Simulation summary

r²SCAN on HSE06 geometries run on diamond (C), aluminum–vacancy pair (Al_C–V_C), charge 0, spin 1/2, about Cs symmetry, nucleus: C with 3 C at 1.50 to 1.52 Å and 1 Al at 2.02 Å, 3.0 Å from the atom with the most spin, mean of 2 alike (remark: in a test radical the isotropic part was over 25% off the all-electron value) finished: carbon-13 contact hyperfine coupling = 9.33 MHz, ¹³C anisotropic hyperfine parameter b (A∥ = a + 2b) = 3.25 MHz
DD-PBE0 on HSE06 geometries run on 3C-SiC, boron-boron pair (B_Si–B_Si), 3C polytype, charge -1, spin 1/2, about Cs symmetry, nucleus: C with 4 Si at 1.88 to 1.90 Å, 2.96 Å from the atom with the most spin, mean of 2 alike finished: carbon-13 contact hyperfine coupling = 13.9 MHz, ¹³C anisotropic hyperfine parameter b (A∥ = a + 2b) = 4.01 MHz, ∫(ρ↑ − ρ↓) dV over the atom's Voronoi cell = 0.036 electrons